{"formula": "Al5 Mo3", "sg": "Fmm2", "case": "using the Ti3Al5 cell parameters", "xc": "r2SCAN meta-GGA", "density of states within about 0.2 eV of the Fermi level [states/eV per atom]": 0.450}
{"formula": "NbMoSeTe3", "sg": "P3m1", "xc": "vdW-DF-C09", "density of states within about 0.2 eV of the Fermi level [states/eV per atom]": 0.595}